Q: What does r2SCAN meta-GGA give for the (130) surface of beta-tungsten monoboride?
A: The vacuum work function is 4.81 eV.

Task: estimate the r2SCAN+U+rVV10 result for copper(II) molybdate (No. 74).
Answer: shear modulus μ 24 GPa and Young's modulus (Y) 65 GPa

Task: estimate the a fit to the RPA's screening (on r2SCAN's bands) result for BeZnSi2As4 (No. 112).
Answer: range-separation parameter μ 1.23 Å⁻¹

Task: estimate the a search for surface states (r2SCAN) result for SrCa2O3 (No. 164).
Answer: semilocal-DFT surface bandgap 3.24 eV

Q: What does r2SCAN meta-GGA give for SrNbON (No. 186)?
A: The net magnetic moment μ is 0.00 μB/atom.

Q: What does DFT (PBEsol) give for W4GaB4 (No. 71)?
A: The net magnetic moment μ is 0.00 μB/atom.

Q: What does HSE06, as a correction to r2SCAN give for the (001) surface of RaSn2O5 (No. 2)?
A: The ionization energy of the lowest-energy surface (HSE06) is 4.58 eV and the electron affinity (EA) from the HSE06 hybrid functional is 0.58 eV.

Task: estimate the r2SCAN meta-GGA result for RhPd2As6 (No. 14).
Answer: ΔEf -0.41 eV/atom

Q: What does r2SCAN+rVV10 give for indium(III) antimonide (No. 166)?
A: The ΔEf is -0.09 eV/atom.
Experiment gives InSb (cubic, F-43m) a formation enthalpy of -30.5 kJ/mol (298 K).

Q: What does r2SCAN meta-GGA give for Cu2ReCl6 (No. 15)?
A: The compression modulus is 13 GPa.

Task: estimate the r2SCAN meta-GGA result for PrCo2Ge2 (No. 139) (remark: 4f levels left out).
Answer: calculated energy band gap 0.00 eV

Task: estimate the r2SCAN meta-GGA result for the (001) surface of lithiotantite (LiTa3O8).
Answer: surface energy per unit area 0.95 J/m2

Task: estimate the r2SCAN+U result for Ba16Cu7ThHfTe7O48 (No. 38).
Answer: ΔEf -2.28 eV/atom

Task: estimate the r2SCAN+rVV10 result for Bi2Ti3O9 (Ima2).
Answer: ΔEf -2.65 eV/atom

Q: What does r2SCANh give for Ca4SiTe2 (No. 122)?
A: The volume per atom is 29.2 A^3/atom.

Task: estimate the r2SCAN+rVV10 result for Pd3AuNb2Te12 (No. 6).
Answer: volume per atom 25.9 A^3/atom

Q: What does r2SCAN+rVV10 give for CsKSc8Ti2B16O4 (No. 10)?
A: The volume per atom is 10.8 A^3/atom.

Task: estimate the r2SCAN meta-GGA result for an interstitial H atom in Ni4Ga3Ge4 (No. 166) (remark: in a cell of 33 atoms).
Answer: binding energy (BE) of one additional H atom -0.92 eV and ΔV on adding one H atom 4.0 Å^3

Task: estimate the r2SCAN+rVV10 result for Ba2AgSb (No. 225).
Answer: compression modulus 33 GPa

Task: estimate the HSE06 hybrid DFT result for CuHg8Cd7O16 (C2/m).
Answer: volume per atom 16.2 A^3/atom

Task: estimate the r2SCAN+rVV10 result for the (010) surface of K2PdHg2 (No. 64).
Answer: vacuum work function 1.98 eV

Task: estimate the r2SCAN meta-GGA result for SrIr2 (No. 227).
Answer: root-mean-square band velocity at EF 3.92 10⁵ m/s, plasma frequency along the a axis 3.58 eV, b-axis plasma frequency 3.58 eV and plasma frequency ωp along c 3.58 eV

Q: What does r2SCAN meta-GGA give for LaV3O9 (No. 20)?
A: The net magnetic moment μ is 0.00 μB/atom.

Q: What does r2SCAN meta-GGA give for NaSc9N9 (No. 123)?
A: The shear modulus μ is 107 GPa and the Young's modulus (Y) is 255 GPa.

Q: What does r2SCAN meta-GGA give for the (0001) surface of WRu3 (P63/mmc) (remark: on (0001), with the saddle 0.06 eV below the gas)?
A: The kinetic barrier to dissociative adsorption of H2O gas with the r2SCAN meta-GGA is 0.00 eV.

Task: estimate the r2SCAN+rVV10 result for the (010) surface of Ba2AuO3 (No. 63).
Answer: surface energy per unit area 0.83 J/m2

Q: What does r2SCAN meta-GGA give for the (20-21) surface of Zn8Hf9N18 (No. 156)?
A: The surface energy per unit area is 1.18 J/m2.

Q: What does DFT (PBEsol) give for BaNi2P4 (No. 66)?
A: The shear modulus μ is 58 GPa and the Young's modulus (Y) is 147 GPa.

Task: estimate the r2SCAN meta-GGA result for monoclinic silver(I) carbonate.
Answer: shear modulus μ 17 GPa and Young's modulus (Y) 46 GPa

Q: What does r2SCAN+D4 give for the (001) surface of C32H34BO4N (No. 1)?
A: The surface energy per unit area is 0.14 J/m2.

Q: What does r2SCAN meta-GGA give for SrCaU2O8 (No. 12)?
A: The ΔEf is -3.46 eV/atom.

Q: What does r2SCAN meta-GGA give for V5Ge3 (No. 140)?
A: The ρ is 7.08 g cm⁻³, the formation energy with respect to competing phases is -34 meV per atom, the E_coh per atom is 4.80 eV/atom and the D(EF) is 0.34 per eV per atom.